Calculated properties

amorphous SiO2 with 4.1 OH groups per square nanometer, reaction O-H* + O-NbCl4* → (O)2NbCl3* + HCl (later ligand exchange; following O-H* + NbCl5 → O-NbCl4* + HCl; the grafted Nb is bonded to one O and one OH of the surface), lateral cell area of 1.45 nm²
functional: transition-state theory on ωB97M-V//r²SCAN+rVV10 with a CCSD(T) cluster correction
remark: r2SCAN+rVV10 missed its lab check on barriers; a higher saddle may lie on the way; one patch of a glass that a learned potential made; the products lie above the transition state
log10 of the rate constant of crossing the barrier in s⁻¹ (100 °C): 5.0
log10 of the rate constant of crossing the barrier in s⁻¹ (200 °C): 6.5
log10 of the rate constant of crossing the barrier in s⁻¹ (300 °C): 7.5
log10 of the rate constant of crossing the barrier in s⁻¹ (400 °C): 8.2

β-Si3N4(0001) with 6.0 NH2 and 6.0 NH per nm², etch step (*N)2Si(OH)2 + H3PO4(g) → (*N)Si(OH)2(OPO(OH)2)···*NH (H3PO4 adding across the Si-N back bond; once the site has reacted with 1 H2O; the site also has a dative bond to *NH2), 1.50 nm² cell
functional: transition-state theory on r²SCAN+rVV10
remark: this method missed its lab check on barriers; a higher saddle may lie on the way
log10 of the rate constant of crossing the barrier in s⁻¹ (from the adsorbed state, 25 °C): 0.2
log10 of the rate constant of crossing the barrier in s⁻¹ (from the adsorbed state, 250 °C): 6.0
log10 of the rate constant of crossing the barrier in s⁻¹ (from the adsorbed state, 600 °C): 9.2